DFT-PBEsol gives a (0001) film of NiPt2 (~13 Å thick ({111} of the parent cubic lattice), outermost Pt replaced by Pd) a density of states within about 0.2 eV of the Fermi energy of 1.603 states/eV per atom, a DOS spin polarization near EF of -60.95 % and a largest single-site spin moment (m_max) of 0.916 μ_B.
PBE+U predicts that Cu(Zn) (site 2 of 3) in Zn3BeO4 (No. 8) (16.7% Cu doping) has a M_tot per cell of 1 μ_B and a largest single-site spin moment (m_max) of 0.753 μ_B.
DFT-PBE gives a (10-10)-oriented CoTiSi surface (No. 189) (d_slab = 5.2 Å) a surface energy γ of 2.84 J m-2.
HSE03 predicts that a (11-20)-oriented CeBaO2F2 surface (No. 160) (d_slab = 4.1 Å) has a conduction band minimum below the vacuum level of 2.31 eV.